Calculated properties

PBEsol run on lead(IV) sulfide [Pnnm] finished: E_f = -0.3 eV per atom
HSE06 run on Ga2 Ru3 Ta1 [P4/mmm] (remark: without LO-TO splitting) finished: top zone-centre optical mode = 260 1/cm
r2SCAN run on Ti2W3 [R-3m] finished: softest optical mode frequency at q = 0 (negative if unstable) = 149.6 1/cm
r2SCAN run on Mn3FeAl6 [Amm2] (remark: doubtful: it relaxed to a cell whose proportions differ from the given one's by over 8%) finished: atomic volume = 14 Å^3/atom
r2SCAN run on Be2 Se5 Zn3 [R3m] finished: theoretical density = 4.924 g/cc, mean nearest-neighbour (NN) spacing = 2.332 Å, lattice parameter a = 3.862 Å, c lattice constant = 47.71 Å, mean distance d_avg of the 4 nearest atoms from the Be site = 2.308 Å
LDA run on Hf1 Pt4 Se9 Te1 [P3m1], +1.6% biaxial strain in the (0001) plane finished: D(E) averaged from about 0.4 eV below to about 0.4 eV above EF = 0.299 states/eV per atom
MS1 run on O12 Ti6 W1 [R-3] finished: maximum site-projected spin moment = 1.360 μB
PBEsol run on Ge1 O4 Ti1 [C222_1] finished: softest optical mode frequency at q = 0 (negative if unstable) = -40.69 1/cm
AM05 run on Pb1 S4 Si1 [I-4] finished: conduction-band effective mass = 0.69 m₀
LDA run on As1 La1 Ni1 [P6_3/mmc] finished: D(E) averaged from about 0.2 eV below to about 0.2 eV above EF = 0.412 states/eV per atom
r2SCAN run on GaAl4P4Sb [R3m] finished: softest optical mode frequency at q = 0 (negative if unstable) = 49.59 1/cm
r2SCAN+D4 run on S1 Se1 Si1 [P2_1] finished: E_f = -0.7 eV per atom